Relaxed structures from a DFT study of a Ge dangling bond (backed by two Si and one Ge) near the interface of SiO2 on relaxed Si0.25Ge0.75(001)

They can include metastable forms and reference structures, such as a clean host or a free molecule. Learned potentials proposed many of the starting structures, and made any amorphous part.

A reaction's end (Ge70H4O72Si66, charge +1, net moment 1 μB), relaxed in r2SCAN:
212
Lattice="11.2212 0 0 0 11.2212 0 0.0683 0.5976 30.4881" pbc="T T T"
O 10.587 5.563 0.097
O 11.148 0.318 0.356
O 3.583 11.129 0.444
Ge 6.685 1.176 0.499
Ge 1.679 7.425 0.469
O 5.38 9.303 0.465
Si 4.803 4.819 0.71
Si 6.688 6.382 0.717
Si 0.979 1.49 0.811
Si 10.09 10.375 0.822
Si 9.645 4.496 0.881
Si 5.894 8.37 1.713
Si 2.771 0.381 1.819
Ge 5.682 2.938 1.924
Ge 2.914 5.818 1.861
Ge 0.11 8.645 1.95
Ge 8.352 0.19 2.028
Ge 11.059 3.041 2.103
Ge 8.321 5.754 2.314
Ge 4.187 1.605 3.325
Ge 1.468 4.409 3.322
Ge 4.307 7.263 3.277
Ge 7.06 9.82 3.317
Ge 1.591 10.025 3.307
Ge 9.874 7.273 3.411
Ge 9.721 1.599 3.511
Ge 7.027 4.195 3.58
Ge 0.049 0.137 4.736
Si 2.841 3.009 4.748
Si 2.927 8.624 4.736
Ge 5.599 11.304 4.682
Ge 5.58 5.747 4.78
Ge 0.042 5.785 4.768
Si 8.491 8.613 4.817
Si 8.451 2.945 4.982
Ge 1.45 1.595 6.123
Ge 1.486 7.223 6.112
Ge 7.075 7.168 6.133
Ge 7.011 1.488 6.176
Si 4.19 4.364 6.164
Si 9.876 4.383 6.197
Si 4.242 9.971 6.151
Si 9.87 9.982 6.161
Ge 2.857 0.157 7.537
Ge 5.604 2.958 7.538
Ge 0.044 8.596 7.547
Ge 5.647 8.59 7.532
Ge 0.046 2.983 7.562
Ge 2.834 5.774 7.551
Ge 8.472 5.767 7.569
Ge 8.478 11.349 7.567
Ge 4.221 1.577 8.997
Ge 9.858 1.573 8.984
Ge 7.066 4.327 8.97
Ge 1.458 4.361 8.995
Ge 4.236 7.192 8.968
Ge 9.847 7.201 8.992
Ge 1.468 9.969 8.991
Ge 7.067 9.958 8.981
Si 2.87 2.996 10.387
Si 8.486 2.967 10.372
Ge 5.622 5.738 10.363
Ge 11.232 5.743 10.387
Si 2.871 8.582 10.384
Si 8.452 8.601 10.374
Ge 0.04 11.371 10.408
Ge 5.649 11.372 10.391
Ge 1.465 7.153 11.749
Ge 7.038 7.192 11.726
Si 4.252 9.959 11.748
Si 9.818 9.962 11.74
Ge 1.494 1.604 11.777
Ge 7.095 1.596 11.773
Si 9.84 4.33 11.759
Si 4.232 4.359 11.773
Ge 8.451 5.758 13.098
Ge 11.198 8.543 13.081
Ge 2.924 11.38 13.148
Ge 0.063 3.017 13.186
Ge 5.68 3.034 13.167
Ge 2.838 5.71 13.198
Ge 5.596 8.554 13.166
Ge 8.482 11.367 13.18
Ge 1.401 9.959 14.414
Ge 9.853 7.083 14.547
Ge 4.354 1.595 14.595
Ge 9.902 1.587 14.595
Ge 7.008 4.529 14.633
Ge 4.15 7.179 14.629
Ge 7.111 9.874 14.56
Ge 1.473 4.328 14.728
Si 8.672 3.25 15.839
Si 8.517 8.496 15.94
Si 2.648 8.566 15.904
Ge 5.691 11.227 15.972
Ge 0.095 11.336 15.964
Si 2.894 2.851 16.062
Ge 0.038 5.795 16.148
Ge 5.569 5.924 16.157
H 7.536 2.216 16.364
Si 10.308 9.499 17.107
Ge 3.716 10.319 17.066
Si 2.037 0.852 17.156
Si 0.833 7.831 17.262
Si 4.262 4.292 17.39
Si 7.014 1.276 17.51
Si 7.054 7.388 17.451
Ge 9.962 4.229 17.587
O 8.413 0.87 18.259
O 7.702 6.278 18.444
O 3.288 5.058 18.511
O 6.49 8.563 18.468
H 3.967 9.977 18.529
Si 5.521 2.691 18.613
O 9.89 9.921 18.65
O 1.854 0.794 18.813
O 1.039 7.744 18.91
O 4.331 1.673 19.086
Si 8.872 5.563 19.292
Si 9.02 11.062 19.389
O 0.879 5.269 19.659
Si 2.867 1.614 19.778
Si 2.353 4.636 19.774
O 9.948 6.682 19.774
O 2.178 3.057 19.856
O 6.336 3.219 19.898
Si 0.332 6.76 19.989
Si 6.647 9.161 19.973
O 7.692 10.394 20.034
O 9.975 0.616 20.454
O 5.204 9.696 20.505
O 8.183 4.894 20.6
Si 6.731 4.299 21.027
O 5.569 5.422 21.035
O 7.154 8.016 21.016
O 3.119 1.035 21.242
O 2.979 5.115 21.169
O 3.959 7.511 21.263
O 0.673 7.204 21.493
Si 4.215 5.979 21.713
Si 4.406 8.99 21.744
Si 10.531 11.46 21.952
O 9.983 9.956 22.149
O 3.116 9.833 22.198
O 0.913 11.412 22.224
O 6.83 3.499 22.407
Si 2.524 11.334 22.419
Si 6.926 7.982 22.63
O 5.524 8.773 22.925
O 9.873 1.255 23.009
Si 0.506 6.937 23.08
O 6.884 6.46 23.156
O 4.219 5.834 23.32
O 11.012 5.521 23.374
O 8.132 8.658 23.417
Si 9.644 9.159 23.507
O 10.762 8.041 23.732
O 3.076 0.624 23.848
O 1.937 7.014 23.805
Si 6.553 3.051 23.933
O 5.17 2.237 24.062
Si 9.315 1.972 24.348
O 9.827 3.481 24.312
O 7.703 2.005 24.366
Si 3.207 6.309 24.499
Si 10.13 5.011 24.633
Si 7.169 5.926 24.67
O 6.566 4.423 24.815
O 8.771 5.863 24.838
O 9.661 10.125 24.762
Si 4.071 1.382 24.887
O 2.785 5.01 25.343
O 3.929 7.389 25.451
O 9.827 1.256 25.707
O 3.172 2.437 25.705
O 6.521 7 25.706
O 10.976 5.133 25.996
Si 10.23 10.939 25.998
O 4.771 11.591 25.954
O 0.622 10.797 26.109
Si 3.211 3.881 26.409
Si 5.188 7.599 26.448
O 5.223 9.165 26.872
O 4.656 4.196 27.056
Si 4.515 10.591 27.22
O 9.583 10.315 27.345
O 2.908 10.446 27.373
Si 1.426 11.04 27.501
O 2.187 3.863 27.632
Si 10.735 5.086 27.586
O 1.326 1.391 27.818
O 5.008 6.715 27.793
O 9.23 5.595 27.932
O 10.943 3.572 28.164
Si 5.24 5.161 28.208
O 6.804 4.761 28.323
O 0.583 6.114 28.255
Si 1.18 2.881 28.398
Si 10.297 9.764 28.689
O 0.637 10.235 28.667
O 5.047 11.173 28.655
O 10.335 8.165 28.87
Si 8.075 5.438 29.048
Si 0.18 7.091 29.489
O 4.524 4.956 29.645
H 7.445 2.325 29.747
O 7.538 6.837 29.723
O 9.492 10.402 29.931
O 1.574 2.852 29.958
O 8.675 4.484 30.236
Si 5.108 11.345 30.289
H 2.755 9.047 30.44

A reaction's end (Ge70H4O72Si66, charge +1, net moment 1 μB), relaxed in r2SCAN:
212
Lattice="11.2212 0 0 0 11.2212 0 0.0683 0.5976 30.4881" pbc="T T T"
O 10.587 5.564 0.103
O 11.148 0.316 0.356
O 3.584 11.125 0.446
Ge 6.685 1.174 0.497
Ge 1.68 7.424 0.467
O 5.381 9.301 0.463
Si 4.803 4.817 0.707
Si 6.689 6.378 0.716
Si 0.98 1.487 0.81
Si 10.091 10.372 0.819
Si 9.646 4.494 0.883
Si 5.894 8.368 1.71
Si 2.77 0.378 1.818
Ge 5.681 2.935 1.921
Ge 2.913 5.816 1.858
Ge 0.11 8.642 1.948
Ge 8.353 0.186 2.024
Ge 11.06 3.037 2.103
Ge 8.32 5.749 2.315
Ge 4.187 1.604 3.323
Ge 1.469 4.405 3.32
Ge 4.307 7.26 3.274
Ge 7.061 9.817 3.315
Ge 1.591 10.021 3.305
Ge 9.874 7.27 3.408
Ge 9.721 1.593 3.507
Ge 7.024 4.19 3.579
Ge 0.048 0.132 4.735
Si 2.841 3.006 4.746
Si 2.926 8.619 4.733
Ge 5.599 11.302 4.677
Ge 5.577 5.743 4.778
Ge 0.042 5.781 4.763
Si 8.491 8.609 4.814
Si 8.45 2.936 4.976
Ge 1.45 1.591 6.119
Ge 1.487 7.217 6.108
Ge 7.073 7.164 6.13
Si 4.243 9.968 6.144
Ge 7.012 1.481 6.174
Si 4.188 4.361 6.164
Si 9.874 4.374 6.187
Si 9.869 9.975 6.16
Ge 2.859 0.152 7.529
Ge 5.608 2.956 7.533
Ge 0.043 8.586 7.544
Ge 5.644 8.588 7.528
Ge 0.043 2.979 7.554
Ge 2.832 5.771 7.552
Ge 8.468 5.754 7.558
Ge 8.474 11.338 7.567
Ge 4.227 1.572 8.987
Ge 9.855 1.569 8.975
Ge 7.061 4.328 8.972
Ge 1.449 4.357 8.991
Ge 4.236 7.192 8.966
Ge 9.845 7.18 8.98
Ge 7.064 9.946 8.986
Ge 1.471 9.962 8.982
Si 2.876 2.998 10.367
Si 8.485 2.962 10.365
Ge 5.622 5.746 10.366
Ge 11.224 5.735 10.394
Si 2.87 8.579 10.383
Si 8.441 8.561 10.363
Ge 0.038 11.364 10.389
Ge 5.647 11.37 10.393
Ge 1.515 1.588 11.746
Ge 1.464 7.146 11.748
Si 9.83 9.92 11.695
Ge 7.09 1.607 11.773
Si 9.82 4.322 11.767
Si 4.224 4.365 11.76
Ge 7.043 7.17 11.76
Si 4.254 9.953 11.75
Ge 11.193 8.53 13.082
Ge 8.451 11.288 13.116
Ge 2.926 11.38 13.146
Ge 0.11 3.042 13.151
Ge 5.659 3.05 13.16
Ge 2.836 5.714 13.202
Ge 8.436 5.721 13.154
Ge 5.597 8.56 13.183
Ge 10.126 1.327 14.366
Ge 1.416 9.939 14.406
Ge 4.346 1.608 14.577
Ge 9.843 7.086 14.56
Ge 4.126 7.204 14.637
Ge 7.091 9.895 14.593
Ge 1.472 4.34 14.747
Ge 6.921 4.545 14.68
H 9.141 2.483 15.186
Si 8.508 8.505 15.949
Si 2.672 8.607 15.932
Ge 0.141 11.292 16.009
Ge 5.768 11.371 15.985
Si 2.908 2.873 16.056
Si 8.233 3.251 16.207
Ge 0.039 5.822 16.154
Ge 5.521 5.97 16.181
Ge 3.801 10.371 17.049
Si 10.298 9.48 17.137
Si 2.09 0.87 17.15
Si 0.853 7.838 17.282
Si 7.182 1.532 17.386
Si 4.258 4.311 17.416
Si 7.037 7.418 17.469
Ge 9.897 4.304 17.562
O 8.438 0.898 18.263
O 3.261 5.067 18.521
O 7.688 6.322 18.473
O 6.479 8.605 18.468
H 4.006 10.02 18.517
Si 5.546 2.689 18.591
O 9.878 9.931 18.663
O 1.877 0.804 18.799
O 1.052 7.729 18.926
O 4.35 1.669 19.055
Si 8.864 5.595 19.311
Si 9.009 11.092 19.389
O 0.861 5.255 19.681
Si 2.898 1.612 19.77
Si 2.343 4.634 19.792
O 9.945 6.704 19.805
O 2.202 3.052 19.875
O 6.315 3.217 19.91
Si 0.331 6.755 20.008
Si 6.64 9.195 19.979
O 7.69 10.42 20.05
O 9.979 0.626 20.46
O 5.193 9.717 20.516
O 8.17 4.905 20.604
Si 6.72 4.3 21.028
O 5.561 5.427 21.041
O 7.141 8.036 21.011
O 3.152 1.017 21.228
O 2.968 5.127 21.183
O 3.957 7.519 21.262
O 0.688 7.204 21.506
Si 4.21 5.989 21.718
Si 4.401 8.997 21.75
Si 10.539 11.47 21.951
O 3.106 9.831 22.211
O 10.014 9.957 22.152
O 0.924 11.444 22.214
O 6.832 3.507 22.411
Si 2.532 11.341 22.413
Si 6.924 7.997 22.625
O 5.518 8.778 22.93
O 9.873 1.25 23.018
Si 0.509 6.938 23.091
O 6.892 6.474 23.154
O 4.219 5.85 23.325
O 11.024 5.515 23.379
O 8.13 8.683 23.403
Si 9.648 9.164 23.503
O 10.748 8.03 23.737
O 3.083 0.637 23.841
O 1.934 7.025 23.827
Si 6.556 3.061 23.937
O 5.172 2.249 24.071
O 9.833 3.479 24.318
O 7.703 2.014 24.373
Si 9.316 1.973 24.352
Si 3.208 6.316 24.508
Si 10.135 5.01 24.634
Si 7.176 5.936 24.667
O 6.568 4.435 24.816
O 8.778 5.865 24.835
O 9.666 10.123 24.765
Si 4.073 1.388 24.887
O 2.789 5.012 25.345
O 3.933 7.391 25.463
O 9.825 1.256 25.713
O 3.172 2.437 25.71
O 6.53 7.008 25.707
O 10.98 5.133 25.999
Si 10.232 10.939 25.998
O 4.771 11.593 25.953
O 0.624 10.8 26.111
Si 3.213 3.882 26.41
Si 5.198 7.602 26.451
O 5.23 9.168 26.877
O 4.659 4.198 27.056
Si 4.517 10.593 27.218
O 9.585 10.312 27.345
O 2.911 10.444 27.374
Si 1.429 11.039 27.503
O 2.19 3.864 27.635
Si 10.737 5.083 27.587
O 1.332 1.39 27.824
O 5.024 6.716 27.797
O 9.233 5.592 27.935
O 10.946 3.569 28.166
Si 5.245 5.161 28.207
O 6.807 4.753 28.329
O 0.584 6.109 28.26
Si 1.184 2.88 28.399
Si 10.3 9.761 28.687
O 0.64 10.232 28.668
O 5.048 11.177 28.655
O 10.337 8.162 28.871
Si 8.077 5.433 29.05
Si 0.18 7.088 29.49
O 4.525 4.957 29.644
H 7.446 2.324 29.746
O 7.541 6.832 29.725
O 9.493 10.399 29.93
O 1.576 2.853 29.96
O 8.678 4.48 30.239
Si 5.108 11.343 30.288
H 2.757 9.046 30.441

A reaction's end (Ge70H4O72Si66, charge +1, net moment 1 μB), relaxed in r2SCAN:
212
Lattice="11.2212 0 0 0 11.2212 0 0.0683 0.5976 30.4881" pbc="T T T"
O 10.594 5.564 0.104
O 11.145 0.322 0.36
O 3.582 11.125 0.438
Ge 6.68 1.172 0.487
Ge 1.678 7.427 0.459
O 5.379 9.299 0.455
Si 4.802 4.818 0.698
Si 6.693 6.378 0.71
Si 0.979 1.494 0.805
Si 10.088 10.376 0.814
Si 9.647 4.493 0.873
Si 5.891 8.371 1.707
Si 2.772 0.376 1.812
Ge 5.677 2.936 1.92
Ge 2.909 5.817 1.855
Ge 0.108 8.641 1.948
Ge 8.347 0.192 2.025
Ge 11.055 3.041 2.107
Ge 8.322 5.749 2.312
Ge 4.181 1.608 3.319
Ge 1.463 4.412 3.318
Ge 4.299 7.265 3.268
Ge 7.057 9.821 3.311
Ge 1.584 10.026 3.299
Ge 9.868 7.272 3.404
Ge 9.712 1.6 3.506
Ge 7.019 4.195 3.572
Ge 0.044 0.137 4.743
Si 2.919 8.622 4.741
Ge 5.594 11.308 4.687
Si 2.835 3.01 4.752
Ge 0.036 5.787 4.775
Ge 5.572 5.755 4.784
Si 8.482 8.612 4.821
Si 8.438 2.943 4.989
Ge 1.443 1.598 6.124
Ge 1.479 7.224 6.114
Ge 7.068 7.168 6.135
Si 4.235 9.973 6.146
Ge 7.001 1.487 6.183
Si 4.184 4.366 6.162
Si 9.865 4.382 6.193
Si 9.863 9.98 6.16
Ge 2.852 0.157 7.548
Ge 5.638 8.593 7.545
Ge 0.035 2.983 7.572
Ge 5.591 2.962 7.558
Ge 2.828 5.774 7.568
Ge 8.462 5.766 7.582
Ge 0.034 8.595 7.564
Ge 8.469 11.341 7.585
Ge 4.208 1.577 9.01
Ge 9.845 1.576 8.989
Ge 7.054 4.334 8.981
Ge 1.444 4.361 9.001
Ge 4.228 7.197 8.974
Ge 9.836 7.197 9.002
Ge 1.459 9.974 8.997
Ge 7.056 9.952 8.998
Si 2.847 2.994 10.408
Si 8.472 2.968 10.391
Ge 11.22 5.741 10.412
Ge 5.614 5.753 10.388
Si 2.859 8.585 10.4
Si 8.437 8.586 10.402
Ge 0.029 11.376 10.422
Ge 5.642 11.377 10.414
Si 9.81 9.961 11.742
Ge 1.465 1.61 11.802
Ge 7.086 1.599 11.795
Si 9.823 4.328 11.781
Si 4.215 4.366 11.772
Ge 1.455 7.156 11.761
Ge 7.033 7.181 11.774
Si 4.241 9.96 11.76
Ge 11.183 8.543 13.099
Ge 11.243 3.008 13.229
Ge 5.659 3.054 13.174
Ge 2.828 5.714 13.216
Ge 8.425 5.722 13.155
Ge 5.589 8.571 13.201
Ge 2.909 11.386 13.162
Ge 8.488 11.365 13.195
Ge 1.394 9.957 14.424
Ge 4.342 1.605 14.587
Ge 9.845 1.599 14.645
Ge 9.837 7.086 14.56
Ge 4.141 7.185 14.643
Ge 7.088 9.919 14.586
Ge 1.449 4.341 14.739
Ge 7.002 4.462 14.693
Si 8.51 8.524 15.938
Si 2.667 8.596 15.924
Si 8.433 3.023 15.997
Ge 0.087 11.344 15.963
Ge 5.76 11.366 16.007
Si 2.888 2.871 16.056
Ge 11.241 5.816 16.148
Ge 5.567 5.92 16.153
Ge 3.776 10.368 17.04
Si 2.046 0.857 17.136
Si 10.311 9.508 17.118
Si 7.221 1.552 17.346
Si 0.839 7.836 17.264
Si 4.268 4.3 17.396
Si 7.061 7.39 17.44
Ge 9.906 4.207 17.507
H 10.929 3.161 17.974
O 8.434 0.899 18.273
O 7.74 6.271 18.394
O 3.3 5.09 18.505
O 6.495 8.555 18.462
H 3.98 10.009 18.507
Si 5.556 2.669 18.556
O 9.889 9.932 18.654
O 1.868 0.8 18.792
O 1.037 7.715 18.909
O 4.371 1.611 18.983
Si 8.887 5.513 19.244
Si 9.012 11.085 19.38
Si 2.932 1.592 19.729
O 0.895 5.231 19.657
O 2.277 3.048 19.835
Si 2.384 4.632 19.767
O 9.952 6.628 19.769
O 6.248 3.177 19.927
Si 0.333 6.718 19.978
Si 6.655 9.168 19.96
O 7.702 10.392 20.04
O 9.976 0.621 20.458
O 8.165 4.843 20.537
O 5.208 9.696 20.495
Si 6.717 4.274 21.001
O 5.585 5.43 21.033
O 7.153 8.014 21.001
O 3.188 1.007 21.194
O 2.988 5.118 21.171
O 3.965 7.511 21.261
O 0.676 7.174 21.481
Si 4.228 5.98 21.705
Si 4.416 8.991 21.734
Si 10.558 11.467 21.937
O 3.123 9.83 22.196
O 10.046 9.952 22.15
O 0.946 11.454 22.184
O 6.846 3.51 22.402
Si 2.554 11.344 22.379
Si 6.937 7.991 22.613
O 5.532 8.775 22.918
O 9.897 1.241 23.019
Si 0.512 6.915 23.066
O 6.904 6.473 23.154
O 4.235 5.835 23.316
O 11.029 5.494 23.37
O 8.144 8.683 23.386
Si 9.665 9.151 23.489
O 10.756 8.007 23.721
O 3.094 0.642 23.815
O 1.94 7.004 23.801
Si 6.567 3.058 23.922
O 5.179 2.253 24.068
Si 9.322 1.961 24.343
O 9.837 3.469 24.333
O 7.709 2.002 24.355
Si 3.216 6.305 24.486
Si 10.14 5.002 24.628
Si 7.184 5.93 24.661
O 6.582 4.427 24.812
O 8.786 5.861 24.838
O 9.684 10.095 24.764
Si 4.077 1.385 24.869
O 2.799 5.006 25.337
O 3.934 7.385 25.446
O 9.818 1.24 25.708
O 3.173 2.426 25.704
O 6.534 6.997 25.707
O 4.766 11.584 25.939
O 10.987 5.133 25.994
Si 10.233 10.927 25.99
O 0.626 10.799 26.115
Si 3.216 3.873 26.397
Si 5.196 7.595 26.435
O 5.226 9.16 26.869
O 4.659 4.184 27.055
Si 4.516 10.587 27.204
O 9.586 10.305 27.342
O 2.911 10.441 27.38
Si 1.43 11.037 27.504
O 2.192 3.86 27.624
Si 10.74 5.083 27.578
O 1.333 1.385 27.836
O 5.015 6.711 27.785
O 9.237 5.595 27.931
O 10.947 3.571 28.165
Si 5.242 5.158 28.196
O 6.805 4.756 28.326
O 0.585 6.11 28.258
Si 1.185 2.882 28.393
O 5.051 11.172 28.644
Si 10.298 9.76 28.684
O 0.639 10.228 28.671
O 10.33 8.162 28.878
Si 8.077 5.436 29.039
Si 0.179 7.088 29.485
O 4.524 4.958 29.638
H 7.44 2.332 29.741
O 7.544 6.835 29.72
O 9.492 10.402 29.927
O 1.573 2.862 29.959
O 8.677 4.484 30.233
Si 5.104 11.339 30.273
H 2.757 9.05 30.439

A reaction's end (Ge70H4O72Si66, charge +1, net moment 1 μB), relaxed in r2SCAN:
212
Lattice="11.2212 0 0 0 11.2212 0 0.0683 0.5976 30.4881" pbc="T T T"
O 10.604 5.549 0.112
O 11.152 0.317 0.358
O 3.585 11.127 0.446
Ge 6.688 1.173 0.496
Ge 1.687 7.425 0.474
O 5.382 9.302 0.463
Si 4.806 4.816 0.711
Si 6.689 6.38 0.72
Si 0.981 1.488 0.816
Si 10.094 10.374 0.824
Si 9.647 4.49 0.887
Si 5.895 8.37 1.711
Si 2.774 0.379 1.82
Ge 5.687 2.935 1.923
Ge 2.918 5.815 1.861
Ge 8.355 0.189 2.028
Ge 0.115 8.644 1.95
Ge 11.058 3.034 2.11
Ge 8.324 5.752 2.316
Ge 4.192 1.604 3.323
Ge 1.472 4.404 3.319
Ge 4.311 7.26 3.277
Ge 7.063 9.818 3.315
Ge 1.595 10.023 3.308
Ge 9.879 7.271 3.409
Ge 9.722 1.592 3.516
Ge 7.03 4.19 3.58
Ge 0.051 0.132 4.737
Si 2.845 3.006 4.744
Si 2.93 8.62 4.736
Ge 5.603 11.303 4.678
Ge 5.584 5.743 4.779
Ge 0.047 5.782 4.762
Si 8.495 8.611 4.813
Si 8.452 2.939 4.984
Ge 1.455 1.591 6.118
Ge 1.489 7.218 6.11
Ge 7.08 7.165 6.128
Si 4.249 9.969 6.144
Ge 7.012 1.482 6.178
Si 4.193 4.36 6.162
Si 9.882 4.379 6.189
Si 9.872 9.977 6.161
Ge 2.864 0.153 7.529
Ge 5.604 2.954 7.538
Ge 2.838 5.769 7.548
Ge 0.044 8.588 7.544
Ge 5.655 8.591 7.525
Ge 0.049 2.979 7.553
Ge 8.481 5.764 7.558
Ge 8.478 11.34 7.57
Ge 4.223 1.569 8.996
Ge 9.861 1.572 8.975
Ge 7.077 4.325 8.956
Ge 1.459 4.355 8.988
Ge 4.245 7.192 8.956
Ge 9.845 7.196 8.991
Ge 7.069 9.947 8.99
Ge 1.475 9.963 8.977
Ge 5.648 5.751 10.341
Si 2.864 2.989 10.382
Si 8.486 2.962 10.363
Ge 11.232 5.736 10.379
Si 2.881 8.582 10.371
Si 8.45 8.584 10.387
Ge 0.037 11.358 10.386
Ge 5.653 11.37 10.394
Si 9.828 4.337 11.75
Si 4.269 4.351 11.723
Ge 1.466 7.154 11.727
Si 4.255 9.952 11.747
Si 9.825 9.957 11.73
Ge 1.491 1.578 11.764
Ge 7.108 1.589 11.773
Ge 7.043 7.175 11.759
Ge 5.69 3.043 13.147
Ge 2.905 5.739 13.134
Ge 8.43 5.712 13.138
Ge 11.219 8.554 13.072
Ge 2.925 11.37 13.148
Ge 11.204 2.949 13.157
Ge 5.597 8.564 13.184
Ge 8.496 11.354 13.177
Ge 1.401 9.96 14.43
Ge 1.674 4.1 14.482
Ge 9.816 7.136 14.512
Ge 4.393 1.571 14.558
Ge 9.841 1.588 14.645
Ge 4.155 7.181 14.649
Ge 7.093 9.914 14.575
Ge 7.012 4.464 14.685
H 1.044 5.215 15.627
Si 8.511 8.543 15.943
Si 2.664 8.59 15.927
Si 8.432 3.011 15.996
Ge 5.78 11.35 16.007
Ge 0.098 11.362 15.96
Si 2.969 2.814 16.059
Ge 5.589 5.926 16.152
Ge 10.998 6.013 16.346
Ge 3.793 10.352 17.044
Si 2.062 0.834 17.141
Si 10.292 9.564 17.135
Si 0.84 7.946 17.342
Si 7.209 1.557 17.359
Si 4.286 4.315 17.391
Si 7.059 7.415 17.455
Ge 9.851 4.2 17.559
O 8.418 0.932 18.307
O 3.285 5.102 18.471
O 7.708 6.314 18.456
O 6.49 8.593 18.46
H 3.992 10.004 18.514
Si 5.557 2.69 18.569
O 9.857 9.966 18.669
O 1.883 0.795 18.795
O 4.369 1.647 19.02
O 1.035 7.8 18.98
Si 8.86 5.559 19.299
Si 8.988 11.113 19.413
O 0.893 5.281 19.623
Si 2.917 1.617 19.74
Si 2.37 4.651 19.739
O 2.235 3.067 19.792
O 9.952 6.663 19.784
O 6.288 3.219 19.911
Si 0.333 6.755 20.007
Si 6.636 9.186 19.971
O 7.678 10.415 20.064
O 9.957 0.64 20.487
O 5.184 9.705 20.494
O 8.161 4.891 20.599
Si 6.707 4.299 21.026
O 5.566 5.444 21.041
O 7.131 8.026 21.006
O 2.981 5.119 21.145
O 3.154 1.055 21.216
O 3.934 7.522 21.26
O 0.676 7.164 21.517
Si 4.203 5.991 21.706
Si 4.389 9.001 21.734
Si 10.54 11.475 21.966
O 3.101 9.853 22.181
O 10.042 9.952 22.163
O 0.928 11.473 22.203
O 6.817 3.51 22.412
Si 2.536 11.366 22.393
Si 6.913 8.003 22.62
O 5.504 8.783 22.916
O 9.871 1.238 23.048
Si 0.493 6.909 23.102
O 6.886 6.485 23.163
O 4.198 5.842 23.312
O 11.02 5.482 23.389
O 8.116 8.707 23.386
Si 9.644 9.155 23.503
O 10.716 7.994 23.732
O 3.084 0.643 23.829
O 1.915 7.014 23.842
Si 6.545 3.067 23.939
O 5.16 2.259 24.077
O 7.688 2.015 24.373
Si 9.3 1.96 24.375
O 9.828 3.462 24.361
Si 3.201 6.309 24.506
Si 10.129 4.997 24.651
Si 7.172 5.94 24.672
O 6.558 4.441 24.817
O 8.774 5.858 24.839
O 9.672 10.097 24.775
Si 4.066 1.387 24.887
O 2.796 5.005 25.35
O 3.935 7.387 25.452
O 9.786 1.232 25.737
O 3.161 2.427 25.719
O 6.531 7.011 25.715
O 4.764 11.586 25.949
O 10.98 5.141 26.009
Si 10.219 10.921 26.011
O 0.613 10.805 26.122
Si 3.212 3.874 26.416
Si 5.191 7.599 26.451
O 5.217 9.164 26.881
O 4.659 4.181 27.065
Si 4.51 10.592 27.219
O 9.577 10.284 27.355
O 2.903 10.448 27.38
Si 1.421 11.04 27.512
O 2.187 3.863 27.639
Si 10.739 5.088 27.597
O 1.323 1.389 27.84
O 5.01 6.707 27.791
O 9.235 5.599 27.942
O 10.944 3.574 28.176
Si 5.244 5.155 28.209
O 6.808 4.758 28.327
O 0.589 6.113 28.266
Si 1.181 2.883 28.409
Si 10.296 9.751 28.701
O 0.635 10.226 28.675
O 5.046 11.176 28.654
O 10.334 8.155 28.898
Si 8.076 5.437 29.053
Si 0.188 7.084 29.503
O 4.528 4.954 29.648
H 7.45 2.323 29.746
O 7.539 6.836 29.727
O 9.491 10.401 29.938
O 1.577 2.86 29.969
O 8.676 4.483 30.242
Si 5.109 11.344 30.286
H 2.763 9.046 30.443
